- a-InGaZnO$_4$, In atom (bonded to 6 O; to 5 O without the defect; 3.95 Å from the defect) at an O vacancy (charge +2; the missing O was bonded to 1 In, 1 Ga and 1 Zn; nearest metals Ga at 2.1 Å, Zn at 2.1 Å, In at 2.5 Å, Ga at 3.0 Å and Zn at 3.4 Å): LAK on r2SCAN geometries (remark: such values missed their lab check, which had only other elements; a learned potential made the glass) ¹¹⁵In quadrupole coupling C_Q (eQV_zz/h) -216 MHz